With HISS, we obtain for a (110)-oriented surface of XA-type Mn2CoGa (4.0 Å film) a density of electronic states g(E) within roughly 0.2 eV on either side of the Fermi level of 0.267 states/eV per atom, a spin polarization ratio near the Fermi energy of 21.46 % and a maximum local spin moment of 4.332 μ_B.

Calculations on Y8GaSb3Te4 (No. 166) with PBEsol yield a density of electronic states g(E) within roughly 0.4 eV on either side of the Fermi level of 0.319 states/eV per atom.